| compound | symmetry | case | method | remark | result |
|---|---|---|---|---|---|
| Cd4Mg2STe5 | P3m1 | - | r2SCAN | - | formation energy -0.77 eV per atom |
| CuAgCoBr4 | I-4, #82 | +3% uniaxial strain along [110], other dimensions held | HSE06 | - | largest spin moment on one atom 2.661 μB |
| V2Ag | Fmmm | - | r2SCAN+SOC | - | lowest optical phonon at the zone centre (negative if imaginary) 58.29 cm⁻¹ |
| TiVC | I-42d, #122 | - | PET-MAD-S 1.6 (machine-learned potential) | without LO-TO splitting | highest zone-center phonon frequency 692 cm⁻¹ |
| MgZn3Se3Te | Cm, #8 | - | r2SCAN | - | mean electron effective mass 0.15 electron masses |
| Ba2CoAuN | P4/mmm, #123 | at 1.5 GPa | HSE06 | - | computed band gap 0.00 eV |
| Ni2CuZn5 | I4/mmm | - | MACE-MPA-0 (machine-learned potential) | - | elastic constant C44 80.51 GPa; Poisson's ratio (Hill average) 0.330; longitudinal speed of sound in a polycrystal 4.634 km/s; transverse speed of sound in a polycrystal 2.334 km/s; elastic Debye temperature 333.2 K |
| PdZnSb2 | P-3m1 | - | PBEsol | - | formation energy -0.26 eV per atom |